{"formula": "Ca2MnVO7", "sg": "Cm, no. 8", "xc": "r2SCAN+U and HSE06", "highest longitudinal piezoelectric constant e [C/m2]": 0.79, "largest longitudinal piezoelectric modulus d [pC/N]": 8.2, "maximum shear piezoelectric coefficient d [pC/N]": 10.1, "hydrostatic piezoelectric strain coefficient (magnitude) [pC/N]": 2.5, "highest longitudinal piezoelectric coefficient g [mV m/N]": 78.5, "square of the maximum thickness-mode electromechanical coupling factor [%]": 4.4}
{"formula": "ordered WSe0.5S1.5", "sg": "P-6m2, no. 187", "xc": "r2SCAN+rVV10 and r2SCAN", "highest longitudinal piezoelectric constant e [C/m2]": 0.00, "largest longitudinal piezoelectric modulus d [pC/N]": 0.0, "maximum shear piezoelectric coefficient d [pC/N]": 0.0, "hydrostatic piezoelectric strain coefficient (magnitude) [pC/N]": 0.0, "highest longitudinal piezoelectric coefficient g [mV m/N]": 0.0, "square of the maximum thickness-mode electromechanical coupling factor [%]": 0.0}